Simulation summary

Within G0W0+BSE, HgI (space group I4/mmm) (at 1 GPa) is found to have an index of refraction at 589 nm (excitons included) of 3.437.
monoclinic ZrO2 (space group P21/c) (+2.25% shear strain between [100] and [010]) was studied in HSE06+BSE, where its index of refraction at 589 nm (excitons included) equals 2.293. In experiments on unstrained ZrO2 (baddeleyite, P21/c), the refractive index is 2.2 (at 589 nm).
Within HSE06+BSE, Mg3Al2SiO8 (space group Cm) ((010) plane strained biaxially by +1%) is found to have an index of refraction at 589 nm (excitons included) of 1.790.
Within G0W0+BSE, Sn2ZrPbO6 (space group P4mm) is found to have an index of refraction at 589 nm (excitons included) of 2.538.
Within G0W0+BSE, MgBeZn4S6 (space group Cm) (-1% uniaxial strain along [100]) is found to have an index of refraction at 589 nm (excitons included) of 2.412.
Within HSE06+BSE, CaGa4O7 (space group C2/c) (+4.5% [100]/[010] shear strain) is found to have an index of refraction at 589 nm (excitons included) of 1.879.
Zn3P2O8 (space group P-1) (uniaxial strain ∥ [010]: -1.5%) was studied in G0W0+BSE, where its index of refraction at 589 nm (excitons included) equals 1.760.
Within HSE06+BSE, RbSrCl3 (space group P4/mbm) is found to have an index of refraction at 589 nm (excitons included) of 1.736.
RbAlPH (space group P63mc) was studied in HSE06+BSE, where its index of refraction at 589 nm (excitons included) equals 2.626.
Within HSE06+BSE, Mg6GeO8 (space group Fm-3m) ((001) plane strained biaxially by -1.6%) is found to have an index of refraction at 589 nm (excitons included) of 1.812.
Within HSE06+BSE, ordered Mg2Si0.5Ge0.5O4 (space group F-43m) (under biaxial strain of +1.5% in the (001) plane, other dimensions fixed) is found to have an index of refraction at 589 nm (excitons included) of 1.797.
SrHfGe2O6 (space group F-43m) was studied in HSE06+BSE, where its index of refraction at 589 nm (excitons included) equals 2.499.
Within HSE06+BSE, ordered Al0.625Ga0.375N (space group C222) is found to have an index of refraction at 589 nm (excitons included) of 2.380.
YGaO3 (space group R3c) was studied in HSE06+BSE, where its index of refraction at 589 nm (excitons included) equals 2.134.
ordered MgSn0.5Si0.5N2 (space group I-4) was studied in G0W0+BSE, where its index of refraction at 589 nm (excitons included) equals 2.278.
Within HSE06+BSE, CaBeNH (space group P3m1) is found to have an index of refraction at 589 nm (excitons included) of 2.590.
Within HSE06+BSE, yttrium disulfide (YS2) (space group C2/m) is found to have an index of refraction at 589 nm (excitons included) of 2.774.
Within HSE06+BSE, Ba3La3LuO9 (space group R3) is found to have an index of refraction at 589 nm (excitons included) of 2.083.
Within HSE06+BSE, strontium orthogermanate (Sr2GeO4) (space group Ama2) is found to have an index of refraction at 589 nm (excitons included) of 1.901.
Cd2Al2SiGeO8F2 (space group C2) (-1.6% uniaxial strain along [010]) was studied in HSE06+BSE, where its index of refraction at 589 nm (excitons included) equals 1.857.
Within G0W0+BSE, In2HfSiO7 (space group Cm) is found to have an index of refraction at 589 nm (excitons included) of 1.920.
PZO (PbZrO3) (space group P21/m) was studied in HSE06+BSE, where its index of refraction at 589 nm (excitons included) equals 2.658. In experiments on PbZrO3 (Pbam), the refractive index is 2.2 (at 589 nm, greatest principal value).
SbAlO3 (space group R3m) was studied in HSE06+BSE, where its index of refraction at 589 nm (excitons included) equals 2.410.
Within G0W0+BSE, C8H4N2 (space group P21/c) (at 4.5 GPa) is found to have an index of refraction at 589 nm (excitons included) of 1.959.